{"compound": "TiN(111) with NH adsorbed at 100% of the lattice positions that the next N atoms would occupy", "system": "Al atom (in C4H10AlO; bonded to O and C, and to 2 N of the surface) of the adsorbed product of the step N-H* + AlMe2(OiPr) → N-AlMe(OiPr)* + CH4, coverage 1.08 per nm²", "method": "r2SCAN ΔSCF on r2SCAN+rVV10 geometries", "remark": "not checked against measurements; an idealized termination; the product may have lower forms", "initial-state part of the Al 2p3/2 shift (relative to Al bonded to O and 2 C in gaseous AlMe2(OiPr), after adding the adsorbate-free surface's work function) [eV]": -1.33}